Computed values

Calculations on Cr at the coincidence interface of Mo(001) with TiN(001) (one solute atom per 0.79 nm², matched at 8:9 surface cells, rotated by 45°, TiN strained by -0.7% and -0.7%) with RPBE (remark: not checked against measurements; an idealized interface, with no sites tried inside the TiN) yield an E_seg,min (from a bulk Mo substitutional site, negative if bound) of -0.77 eV.
With DFT (r2SCAN), we obtain for Zr located at the Σ5 (001) twist grain boundary of bcc Mo (solute on the Mo site 1.7 Å away from the interface plane, boundary area of 0.99 nm² per solute atom) (remark: this method missed its lab check) a dopant or impurity segregation energy, bulk Mo substitutional site as zero (negative if trapped) of -0.37 eV.